[r²SCAN] amorphous oxide of In and Ga in the atomic ratio 1:2, O atom (neighbours Ga at 1.84 Å (which has 4 O), Ga at 1.90 Å (4 O), In at 2.11 Å (5 O); 2.45 Å from the defect) at an O vacancy (charge +2; the missing O was bonded to 2 In and 2 Ga; nearest metals Ga at 2.3 Å, In at 2.4 Å, Ga at 2.4 Å, In at 2.4 Å and Ga at 3.3 Å) (remark: not checked against measurements; a learned potential made the glass; without the cell's charged background, about 0.2 eV higher per unit of positive charge; with the core hole its sign may differ): initial-state ΔBE(O 1s) vs. the O mean in the defect-free film = 0.39 eV, ΔEB(O 1s, initial state) with respect to the same site in the defect-free cell = 0.85 eV